Task: estimate the MACE-MPA-0 (machine-learned potential) result for V_Al⁰ (4-fold site) in theta-Al2O3 (30-atom cell, O-rich).
Answer: formation energy E_f 4.4 eV

Task: estimate the GGA-PBE result for a neutral Nb vacancy (site 2 of 2) in Ta2Nb3N5 [P-6m2] (40-atom cell, from the pure elements).
Answer: formation energy E_f 3.5 eV